Simulation summary

formula	case	functional	remark	binding energy (positive if bound) relative to 2 separate atoms of interstitial H 6.0 Å into the amorphous InGaZnO₄, Fermi level at mid-gap of amorphous InGaZnO₄ [eV]
O vacancy decorated with 2 H atoms near the amorphous SiO₂/amorphous InGaZnO₄ interface	2.2 Å into the a-InGaZnO₄ from interface 1	HSE06	one site in one model; a lower structure may be missing; the passivant doesn't stay bonded at the defect; binding against interstitial H probably comes from the glass's unlike sites, not an attraction; includes a wider rearrangement of the stack; an unsure charge correction; not checked against measurements	0.37